wolframite-type ZnMoO$_{4}$ | the Bethe-Salpeter equation (on r2SCAN's bands, from G0W0's gap) | computed photon energy of the first bright exciton (counted from G0W0's gap): 3.20 eV
BiTa3O9 in P21/m | the Bethe-Salpeter equation (on r2SCAN's bands, from G0W0's gap) | computed photon energy of the first bright exciton (counted from G0W0's gap): 4.52 eV